Compound	Symmetry	Case	Functional	Remark	Result
VSn2	-	(0001) thin film, ~7 Å thick	DFT-LDA	-	electronic density of states near the Fermi level (within about 0.2 eV) 1.252 states/eV per atom; spin polarisation of the electronic states near the Fermi level 33.61 %; maximum local spin moment 1.791 Bohr magnetons
Ti4Ta4W3	C2/m	(110) surface, 4.5 Å film	GAM	-	electronic density of states near the Fermi level (within about 0.2 eV) 1.462 states/eV per atom
tetragonal YTi2Rh2(100) slab	I4/mmm	film thickness 6.3 Å	DFT (PBEsol)	-	electronic density of states near the Fermi level (within about 0.2 eV) 1.254 states/eV per atom
NbMo2	P-3m1	(10-10) surface, 3.9 Å film	DFT-LDA	doubtful	electronic density of states near the Fermi level (within about 0.2 eV) 1.108 states/eV per atom
hexagonal VCu2(11-20) slab	P6/mmm	film thickness 8.3 Å	r2SCAN meta-GGA	-	electronic density of states near the Fermi level (within about 0.2 eV) 1.016 states/eV per atom
orthorhombic Ti2RuCoSi2(100) slab	Pmn2_1	film thickness 3.8 Å	HSE06 hybrid DFT	-	electronic density of states near the Fermi level (within about 0.2 eV) 0.551 states/eV per atom
tetragonal YAu2Al2(100) slab	I4/mmm	film thickness 6.1 Å	r2SCAN+D3(BJ)	-	electronic density of states near the Fermi level (within about 0.2 eV) 0.668 states/eV per atom
tetragonal YScSb	P4/nmm	-	HSE06 hybrid DFT	-	electronic density of states near the Fermi level (within about 0.2 eV) 0.652 states/eV per atom
cubic TiRuCoAl	F-43m	-	DFT (PBEsol)	doubtful	electronic density of states near the Fermi level (within about 0.2 eV) 0.085 states/eV per atom
RuCoCu	-	(10-10) thin film, ca. 9 Å thick, outermost copper exchanged for nickel	DFT (PBEsol)	-	electronic density of states near the Fermi level (within about 0.2 eV) 1.339 states/eV per atom; spin polarisation of the electronic states near the Fermi level -2.43 %; maximum local spin moment 1.708 Bohr magnetons
rhombohedral MgAg3In3(0001) slab	R-3	film thickness 11.1 Å	r2SCAN+SOC	doubtful	electronic density of states near the Fermi level (within about 0.2 eV) 0.354 states/eV per atom
HfAuAl	P-62m	(10-10) surface, 17.5 Å film	HSE06 hybrid DFT	-	electronic density of states near the Fermi level (within about 0.2 eV) 0.371 states/eV per atom
rhombohedral MgNi4P2(11-20) slab	R-3m	film thickness 5.6 Å	DFT-LDA	-	electronic density of states near the Fermi level (within about 0.2 eV) 0.606 states/eV per atom
tetragonal Sr2Pd(100) slab	I4/mcm	film thickness 11.1 Å	SCAN+rVV10	-	electronic density of states near the Fermi level (within about 0.2 eV) 0.508 states/eV per atom
MnFe4Co	P3m1	-	GAM	-	electronic density of states near the Fermi level (within about 0.2 eV) 1.402 states/eV per atom
tetragonal ScTa4Fe5(101) slab	P4/mmm	film thickness 8.9 Å	DFT (PBEsol)	-	electronic density of states near the Fermi level (within about 0.2 eV) 0.935 states/eV per atom; spin polarisation of the electronic states near the Fermi level 16.08 %; maximum local spin moment 1.981 Bohr magnetons
tetragonal LaRhNiSnSb(100) slab	P4/nmm	film thickness 8.8 Å	r2SCAN meta-GGA	doubtful	electronic density of states near the Fermi level (within about 0.2 eV) 0.508 states/eV per atom
orthorhombic Mg4La2PtAg(110) slab	Amm2	film thickness 7.8 Å	vdW-DF2	-	electronic density of states near the Fermi level (within about 0.2 eV) 0.811 states/eV per atom
FeCo4Ge	-	(100) thin film, thickness ≈ 15 Å, indices referred to the ordered cell	r2SCAN meta-GGA	-	electronic density of states near the Fermi level (within about 0.2 eV) 0.845 states/eV per atom; spin polarisation of the electronic states near the Fermi level -62.69 %; maximum local spin moment 2.850 Bohr magnetons
hexagonal YCuPb(10-10) slab	P6_3mc	film thickness 3.9 Å	HSE06 hybrid DFT	-	electronic density of states near the Fermi level (within about 0.2 eV) 0.439 states/eV per atom
tetragonal BaCa2Au2(100) slab	I4/mmm	film thickness 7.2 Å	r2SCAN+SOC	-	electronic density of states near the Fermi level (within about 0.2 eV) 0.671 states/eV per atom
Zr3Se4	-	(001) thin film, ca. 12 Å thick, outermost selenium exchanged for tellurium	DFT (PBEsol)	-	electronic density of states near the Fermi level (within about 0.2 eV) 0.441 states/eV per atom
InSnBi	-	(100) thin film, ca. 9 Å thick, outermost indium exchanged for mercury	vdW-DF	-	electronic density of states near the Fermi level (within about 0.2 eV) 0.438 states/eV per atom
tetragonal Mg4NbRh5(110) slab	P4/mmm	film thickness 8.8 Å	HSE06 hybrid DFT	-	electronic density of states near the Fermi level (within about 0.2 eV) 0.367 states/eV per atom
tetragonal Ta2Al(001) slab	I4_1/amd	film thickness 6.5 Å	r2SCAN+SOC	-	electronic density of states near the Fermi level (within about 0.2 eV) 0.700 states/eV per atom
hexagonal La6AlSb2(10-10) slab	P-62m	film thickness 7.3 Å	HSE06 hybrid DFT	-	electronic density of states near the Fermi level (within about 0.2 eV) 1.488 states/eV per atom
Ta4GaAlC2	P-6m2	(11-20) surface, 7.7 Å film	HISS	-	electronic density of states near the Fermi level (within about 0.2 eV) 0.417 states/eV per atom
monoclinic Y3Zn2Si4(010) slab	C2/m	film thickness 8.1 Å	r2SCAN+D3(BJ)	-	electronic density of states near the Fermi level (within about 0.2 eV) 0.405 states/eV per atom
VSn	I4/mmm	-	rSCAN	-	electronic density of states near the Fermi level (within about 0.2 eV) 0.733 states/eV per atom; Fermi-surface average of v_F 3.123 10⁵ m/s
triclinic MnS5F	P1	-	r2SCAN+rVV10	doubtful: this method may have relaxed the cell to another structure than the given one	electronic density of states near the Fermi level (within about 0.2 eV) 0.182 states/eV per atom; spin polarisation of the electronic states near the Fermi level 56.27 %; maximum local spin moment 4.191 Bohr magnetons
tetragonal Sc4ZrN4(101) slab	I4/m	film thickness 11.4 Å	BEEF-vdW	-	electronic density of states near the Fermi level (within about 0.2 eV) 0.431 states/eV per atom
Y5PtZn4	P4/mmm	(101) surface, 13.8 Å film	DFT-LDA	-	electronic density of states near the Fermi level (within about 0.2 eV) 1.030 states/eV per atom